SiO2 (amorphous, 4.1 surface F per nm²), surface Si atom (bonded to F and 2 O, and to C of the adsorbate; 1.2 Å below the adsorbate-free surface's top heavy atom) beside reacted AlMe2Cl (split into CH3AlCl (on O) and CH3 (on Si)), surface coverage 0.69 nm⁻² by r²SCAN on r²SCAN+rVV10 geometries (remark: one small patch, and a learned potential made the glass; the surface is metastable, as it has a lower form; other products may be lower) -> Bader atomic charge q(Si) in the electronic ground state 3.12 e, QTAIM charge of Si in the presence of the core hole, including the hole's charge 3.00 e